1. amorphous Si3N4 surface with 4.3 NH2 and 4.3 NH groups per nm², as against an amorphous SiO2 surface with 4.1 OH groups per nm², initial uptake of HfCl4 after the inhibitor bis(dimethylamino)dimethylsilane (100 Pa; a layer with a one-molecule gap in each cell wherever it stays), precursor gas at 10 Pa: transition-state theory on ωB97M-V//r²SCAN+rVV10 (no better than guessing on published processes) (remark: r2SCAN+rVV10 missed its lab check on sticking probabilities; first steps on ideal surfaces, not a film's selectivity; one patch of a glass that a learned potential made; the slab has a lower form; this approach missed its lab check on selectivity; uptake on Si3N4 may be too high; uptake on SiO2 may be too high) orders of magnitude by which the uptake rate on Si3N4 exceeds that on SiO2 at 150 °C 0.0, orders of magnitude by which the uptake rate on Si3N4 exceeds that on SiO2 at 250 °C 0.0, orders of magnitude by which the uptake rate on Si3N4 exceeds that on SiO2 at 350 °C 0.1